HSE06 gives a neutral vacant Gd site (VGd) in GdMnSi (P4/nmm) (24-atom cell, from the pure elements) (remark: doubtful: it includes the strain energy of another functional's geometry) a defect formation energy of 2.94 eV.

r²SCAN gives a neutral Ir vacancy (next to 4 Al and 7 Cu) in Ir2Cu3Al3 (P3m1) (32-atom cell) a density of states within about 0.4 eV of the Fermi level of 0.369 states/eV per atom.